{"formula": "monoclinic KLiZnTe₂", "sg": "C2/m", "xc": "SevenNet-0 (machine-learned potential)", "energy of formation [eV/atom]": -0.9}
{"formula": "monoclinic GaAlInN₃", "sg": "Cc", "xc": "WC", "remark": "doubtful: it includes the strain energy of another functional's geometry", "energy of formation [eV/atom]": -0.6}
{"formula": "orthorhombic Mg₄SnTe₅", "sg": "Imm2", "xc": "vdW-DF2", "remark": "doubtful: it includes the strain energy of another functional's geometry", "energy of formation [eV/atom]": -0.8}
{"formula": "monoclinic NbTi₂Te₆", "sg": "C2/m", "xc": "rev-vdW-DF2", "energy of formation [eV/atom]": -0.6}